Within r²SCAN+rVV10, a Si atom (bonded to 4 Cl, and to Ta of the surface) of intact adsorbed SiCl4 on bare cubic TaN(100), distorted (coverage 0.65 per nm²) (remark: the thin slab distorts; the surface is metastable, as it has a lower form; partly dissociated, with a bond stretched by over 18%; at best metastable, as a reacted form is lower) is found to have a shortest bond length Si-Cl of 2.07 Å, a longest bond length Si-Cl of 2.50 Å, a bond length Si-Ta (to the surface) of 2.80 Å and a height above the adsorbate-free surface's top heavy atom of 1.9 Å.